Nb4Cr2Si5 (Ibam): calculated and measured properties

### Density
| source | value | notes |
|---|---|---|
| PBEsol | 6.63 g/cm³ | calculated |
| r2SCAN | 6.42 g/cm³ | calculated |
| measured | 6.41 g/cm³ | Si5V6 type, X-ray density, X-ray diffraction |